{"formula": "ordered Hf0.2Zr0.8N", "sg": "I4/m", "xc": "r2SCAN", "atomic volume [Å^3/atom]": 12}
{"formula": "CdAgNaS2", "sg": "P2/m", "case": "(1 1 1) face", "xc": "r2SCAN+rVV10", "valence band maximum below the vacuum level [eV]": 5.0}